Simulation summary

Within rev-vdW-DF2, the reaction Al(CH3)Cl* → AlCl* + CH3* on Al-terminated D0₂₃-ZrAl3(110) is found to have an aluminum-carbon distance in the activated complex (bond being broken) of 2.50 Å, a magnitude of the TS imaginary frequency with the slab atoms held fixed of 77 cm^-1, a q_ads(TS), net Bader charge of -0.82 e and a zero-point vibrational energy correction to the forward reaction barrier of -0.01 eV.

breakdown of Al(CH3)3Cl already adsorbed on rhodium (100) into Al(CH3)2Cl* and CH3* was studied in rev-vdW-DF2 (remark: further bonds break past the saddle), where its aluminum-carbon distance in the activated complex (bond being broken) equals 3.08 Å, its magnitude of the TS imaginary frequency with the slab atoms held fixed equals 89 cm^-1, its q_ads(TS), net Bader charge equals -0.13 e and its zero-point vibrational energy correction to the forward reaction barrier equals -0.03 eV.

the reaction Al(Me-amd)(C2H5)* → Al(Me-amd)* + C2H5* on Al/Cu-terminated θ-CuAl2(101) (Me-amd: N,N'-dimethylacetamidinate) was studied in rev-vdW-DF2, where its aluminum-carbon distance in the activated complex (bond being broken) equals 2.53 Å, its magnitude of the TS imaginary frequency with the slab atoms held fixed equals 67 cm^-1, its q_ads(TS), net Bader charge equals 0.35 e and its zero-point vibrational energy correction to the forward reaction barrier equals -0.02 eV.